First-principles data

With transition-state theory on r2SCAN+rVV10, we obtain for the reaction O-H* + Y(MeCp)3 → O-Y(MeCp)2* + MeCpH (Y(MeCp)3 = tris(methylcyclopentadienyl)yttrium) at a full inhibitor layer of (dimethylamino)trimethylsilane (bound by SiMe3(NMe2) + H* → SiC3H9* + C2H7N; 2.5 per nm²) on amorphous HfO2 with 6.7 OH per nm² (1.19 nm² cell, gas at 10 Pa) (remark: not checked against measurements; a surface atom is drawn up, over an unknown barrier; one patch of a glass that a learned potential made; with estimated vibrations) an Arrhenius desorption energy E_des of the gaseous product, T = 250 °C of 0.60 eV, a log10 of the product desorption prefactor in s⁻¹ (250 °C) of 17.1 and a log10 k_des (k_des in s⁻¹) for the gaseous product at 250 °C of 11.3.